Computed values

Sb at the Σ7 (321)[-111] symmetric tilt grain boundary in bcc Mo, substituting for Mo 1.8 Å from the boundary plane, one solute atom per 0.93 nm² by r2SCAN (remark: this method missed its lab check) → segregation energy relative to a substitutional site in bulk Mo (negative = favorable segregation) -0.54 eV